First-principles data

[r2SCAN] AlInScAg in Pmmm: volume = 19.4 Å³/atom
[HSE06] GaB4As3PSb in P1: computed smallest direct gap = 2.374 eV, hole mass (harmonic mean over directions) = 0.233 m_e
[PET-OMat-S (machine-learned potential)] WV₂O₈ in P1, P1 chemical order, 75% hetero-pairs: transverse speed of sound in a polycrystal = 3.113 km/s, elastic Debye temperature = 434.4 K
[evGW0@r2SCAN] ordered Cs₀.₄Na₀.₂Li₀.₄Br in P1: computed smallest direct gap = 7.093 eV
[BLYP] LaPtAlO6 in P312, -2% biaxial strain in the (10-10) plane: computed band gap = 0.00 eV
[PBEsol] YGeTaO₆ in P4₂nm: computed smallest direct gap = 2.611 eV
[HSE06] TiMnF₆ in P1̄, -1% (010) biaxial strain: net magnetic moment = 0.00 μB/atom
[r2SCAN+D3(BJ)] C₁₈H₁₀Te₄ in P1̄: lattice constant b = 7.383 Å, lattice constant c = 8.799 Å, density = 2.944 g/cm³, mean distance to the nearest neighbour = 1.286 Å, shortest distance from H to its first shell of neighbours = 1.081 Å, longest distance from H to its first shell of neighbours = 1.089 Å
[MACE-MPA-0 (machine-learned potential)] Co₆Nb₄Ta₃ in R3̄m, -0.75% (0001) biaxial strain: energy relative to the unstrained cell = 1.980 meV/atom, mean in-plane stress, positive in tension = -2.946 GPa
[r2SCAN] D022 Al₃Nb in I4/mmm, +2% biaxial (110) strain at constant perpendicular cell length: mean distance to the nearest neighbour = 2.711 Å, shortest distance from Al to its first shell of neighbours = 2.711 Å, longest distance from Al to its first shell of neighbours = 2.921 Å
[HSEsol] HCl in Pnma: computed smallest direct gap = 7.184 eV, hole mass (harmonic mean over directions) = 1.916 m_e
[PBEsol+DMFT] CoRh₃ in P6₃/mmc: largest lasting moment of a d shell in the paramagnet = 1.013 μB, largest instantaneous moment of a d shell = 1.746 μB, mass enhancement of the quasiparticles = 1.743